First-principles data

formula, space group, theory, remark, alloy formation enthalpy from the R-3 parent compounds LaLuO3 and LaYO3 [meV per atom]
rhombohedral La2YLuO6, R3, WC, doubtful: it includes the strain energy of another functional's geometry, 0.277